DFT results

| Formula | Space group | Method | Total magnetic moment per atom [μB/atom] |
|---|---|---|---|
| Fe3K2O6Tl | C2, no. 5 | r2SCAN meta-GGA | 0.00 |
| Rb2LiWBr6 | P-6m2 | r2SCAN meta-GGA | 0.00 |
| Cs3RbSn4 | R3m | r2SCAN meta-GGA | 0.00 |
| CaInPt2 | Cmc21, no. 36 | r2SCAN meta-GGA | 0.00 |
| Na2O6Sr2 | I213, no. 199 | r2SCAN meta-GGA | 0.00 |
| tungsten oxytrichloride | Immm, no. 71 | r²SCAN+rVV10 | 0.00 |
| CClLuN2 | Cccm, no. 66 | DFT (PBE) | 0.00 |
| Ca3PN | Pnma | r²SCANh | 0.00 |